First-principles data

manganese fluoride (Mn7F18) (space group P-1) was studied in r2SCAN+U, where its elastic constant (C45) equals 2.1 GPa, its elastic constant (C46) equals -2.8 GPa and its elastic constant (C56) equals 2.7 GPa.

C7H8MnN4O3 (space group P-1) was studied in r2SCAN+rVV10, where its elastic constant (C24) equals 5.1 GPa, its elastic constant (C25) equals 5.3 GPa, its elastic constant (C26) equals 1.6 GPa, its elastic constant (C34) equals 8.5 GPa, its elastic constant (C35) equals 18.8 GPa and its elastic constant (C36) equals 0.8 GPa.

K3GeSe3 (space group C2/m) was studied in r2SCAN+rVV10, where its elastic constant (C44) equals 16.8 GPa, its elastic constant (C55) equals 16.2 GPa, its elastic constant (C66) equals 7.8 GPa, its elastic constant (C15) equals 5.1 GPa, its elastic constant (C25) equals -0.3 GPa and its elastic constant (C35) equals 4.0 GPa.

Ba3Sb2O6 (space group P-1) was studied in r²SCAN, where its elastic constant (C45) equals -0.1 GPa, its elastic constant (C46) equals 0.5 GPa and its elastic constant (C56) equals -3.9 GPa.

ordered Hf0.5Zr0.5S3 (space group Pm) was studied in r2SCAN+rVV10, where its elastic constant (C44) equals 20.4 GPa, its elastic constant (C55) equals 11.3 GPa, its elastic constant (C66) equals 35.1 GPa, its elastic constant (C15) equals -0.2 GPa, its elastic constant (C25) equals 0.6 GPa and its elastic constant (C35) equals 1.7 GPa.

AgVOF4 (space group P21/c) was studied in r²SCAN, where its elastic constant (C46) equals 3.8 GPa.

Within r²SCAN, yttrium iridium boride (Y2IrB10) (space group Pbam) is found to have an elastic constant (C44) of 68.0 GPa, an elastic constant (C55) of 70.1 GPa and an elastic constant (C66) of 220 GPa.

titanium chromium phosphide (TiCrP) (space group P-62m) was studied in r²SCAN, where its elastic constant (C11) equals 387 GPa, its elastic constant (C12) equals 143 GPa, its elastic constant (C13) equals 123 GPa, its elastic constant (C33) equals 330 GPa and its elastic constant (C44) equals 155 GPa.